| Crystal | Symmetry | Functional | net spin moment [Bohr magnetons per atom] |
|---|---|---|---|
| monoclinic CrV2Te4 | #8 | r2SCAN+rVV10 | 1.15 |